Simulation summary

We ran r2SCAN+rVV10 on r2SCAN geometries on Zr dissolved interstitially in amorphous silicon nitride SiN:H with 20% H (q = +1, midgap Fermi level, mean over the most stable site in each supercell) (remark: not checked against measurements; the glass is a bond-switching model; the guest binds to a flaw of the glass in some cells) and found that its solution energy referenced to bulk Zr is -0.25 eV and its solution energy (atomic Zr reference) is -6.20 eV.
We ran r²SCAN on iron on the zirconium site in ZrB2 (P6/mmm) (remark: not checked against measurements; may not be converged with the cell's size) and found that its solution energy of Fe relative to bulk Fe and bulk Zr is 3.98 eV.
We ran r2SCAN+rVV10 on rescaled r2SCAN geometries on interstitial sulfur in Ta (P42/mnm) (lowest-energy site, S coordinated by 7 Ta, relative to gas-phase S2) (remark: not checked against measurements) and found that its energy of solution ΔE_sol (ZPE not included) is -1.41 eV and its impurity solution energy after r2SCAN zero-point correction is -1.36 eV.
We ran PBEsol on r2SCAN geometries on interstitial lithium in Hf (P63/mmc) (remark: not checked against measurements) and found that its solution energy of Li relative to bulk Li is 2.87 eV.
When F trapped at a vacancy of N in Ta4N5 (I4/m) (the lowest of the inequivalent N sites, F next to 4 Ta and 12 N, including the vacancy's formation, F taken from F2 gas, removed N referred to the pure element) is calculated with RPBE on rescaled r2SCAN geometries (remark: not checked against measurements), the energy of solution ΔE_sol (ZPE not included) is -0.28 eV and the impurity solution energy after r2SCAN zero-point correction is -0.26 eV.
We ran HSE06 on r2SCAN geometries on an extra lanthanum atom in amorphous SiOₓ where x = 1.75 (q = +3, midgap Fermi level, mean over the most stable site in each supercell) (remark: not checked against measurements; the glass is a bond-switching model) and found that its solution energy (atomic La reference) is -1.96 eV.
We ran PBEsol on r2SCAN geometries on Y on Ru's site in RuSi (Pm-3m) (rich limits set by the pure elements or spontaneous vacancies, ignoring other compounds) (remark: not checked against measurements; may not be converged with the cell's size) and found that its solution energy of Y under Ru-rich conditions, relative to bulk Y is 3.06 eV and its solution energy of Y under Si-rich conditions, relative to bulk Y is 2.14 eV.
When interstitial vanadium in TiSi (Pnma) is calculated with r²SCAN (remark: not checked against measurements), the solution energy of V relative to bulk V is 4.55 eV.
When beryllium on the aluminum site in AuAl2 (Fm-3m) is calculated with r²SCAN (remark: not checked against measurements), the solution energy of Be relative to bulk Be and bulk Al is 1.03 eV.
We ran PBEsol on r2SCAN geometries on K on Ni's site in Ni2Al3 (P-3m1) (remark: not checked against measurements) and found that its solution energy of K relative to bulk K and bulk Ni is 6.41 eV.
We ran DD-PBE0 on r2SCAN geometries on interstitial Ru in amorphous SrTiO3 (q = +2, midgap Fermi level, mean over the most stable site in each supercell) (remark: not checked against measurements; a learned potential made the glass) and found that its solution energy (atomic Ru reference) is -4.24 eV.
When interstitial nitrogen in Au (Fm-3m) (preferred site, N with 4 Au nearest neighbors, NH3 as N source and H2 as by-product) is calculated with r²SCAN (remark: this method missed its lab check on heats of solution), the energy of solution ΔE_sol (ZPE not included) is 4.86 eV and the E_sol (with ZPE) is 4.43 eV.
When Co on Ir's site in IrAl (Pm-3m) is calculated with optB86b-vdW on r2SCAN geometries (remark: not checked against measurements; may not be converged with the cell's size), the solution energy of Co relative to bulk Co and bulk Ir is 0.49 eV.
We ran DD-PBE0 on r2SCAN geometries on interstitial Mg in amorphous WO3 (q = +2, midgap Fermi level, mean over the most stable site in each supercell) (remark: not checked against measurements; a learned potential made the glass) and found that its solution energy (atomic Mg reference) is -9.02 eV.
When interstitial Cd in Ni2Si (Pnma) is calculated with optB86b-vdW on r2SCAN geometries (remark: not checked against measurements; the whole cell distorts, so it may depend on the cell's size; it pushes an atom of Ni off its site), the solution energy of Cd relative to bulk Cd is 4.96 eV.
When Cl trapped at a vacancy of B in HfB2 (P6/mmm) (Cl next to 1 B, including the vacancy's formation, Cl taken from Cl2 gas, removed B referred to the pure element) is calculated with PBEsol on rescaled r2SCAN geometries (remark: not checked against measurements), the energy of solution ΔE_sol (ZPE not included) is 8.59 eV and the impurity solution energy after r2SCAN zero-point correction is 8.64 eV.
We ran r2SCAN+rVV10 on rescaled r2SCAN geometries on interstitial oxygen in NiSi2 (Fm-3m) (energetically preferred site, O with 2 Si and 1 Ni neighbors, referenced to O2 gas) (remark: not checked against measurements) and found that its energy of solution ΔE_sol (ZPE not included) is -1.07 eV and its impurity solution energy after r2SCAN zero-point correction is -1.02 eV.
We ran optB86b-vdW on r2SCAN geometries on Ga on N's site in Ta2N (P-31m) (the lowest of the inequivalent sites, rich limits set by the pure elements or spontaneous vacancies, ignoring other compounds) (remark: not checked against measurements) and found that its solution energy of Ga under Ta-rich conditions, relative to bulk Ga is 3.47 eV and its solution energy of Ga under N-rich conditions, relative to bulk Ga is 6.57 eV.
When interstitial Sb in amorphous BN with sp²-hybridized bonding (charge state 0, averaged over the lowest-energy site in each cell) is calculated with r2SCAN+rVV10 on r2SCAN geometries (remark: not checked against measurements; the glass is a bond-switching model; the guest binds to a flaw of the glass in some cells; the glass settled further in some cells), the solution energy referenced to bulk Sb is 0.86 eV and the solution energy (atomic Sb reference) is -1.93 eV.
When bismuth on the tantalum site in Ta4N3 (I4/mmm) (B1-derived structure with ordered vacancies, energetically preferred inequivalent site) is calculated with PBEsol on r2SCAN geometries (remark: not checked against measurements), the solution energy of Bi relative to bulk Bi and bulk Ta is 5.81 eV.
When interstitial bromine in TaC (Fm-3m) (kick-out geometry (lowest energy), Br in the C site with the ejected C nearby, neighbours of Br: 6 C, 6 Ta, host C moved off lattice positions, Br2(g) reference) is calculated with PBEsol on rescaled r2SCAN geometries (remark: not checked against measurements; the small cell strains the interstitial, raising its energy), the energy of solution ΔE_sol (ZPE not included) is 10.35 eV and the impurity solution energy after r2SCAN zero-point correction is 10.39 eV.
We ran r2SCAN+rVV10 on r2SCAN geometries on interstitial Mo in amorphous Y2O3 (q = +5, midgap Fermi level, mean over the most stable site in each supercell) (remark: not checked against measurements; a learned potential made the glass; the glass settled further in some cells) and found that its solution energy referenced to bulk Mo is 1.34 eV and its solution energy (atomic Mo reference) is -4.64 eV.
We ran HSE06 on r2SCAN geometries on one Y atom inserted into an a-C:H network containing 36% hydrogen (q = +2, midgap Fermi level, mean over the most stable site in each supercell) (remark: not checked against measurements; the glass is a bond-switching model; charge or spin leaves the guest in some cells; the glass settled further in some cells) and found that its solution energy (atomic Y reference) is -2.02 eV.
When indium on the silicon site in MoSi2 (I4/mmm) is calculated with optB86b-vdW on r2SCAN geometries (remark: not checked against measurements; may not be converged with the cell's size), the solution energy of In relative to bulk In and bulk Si is 2.19 eV.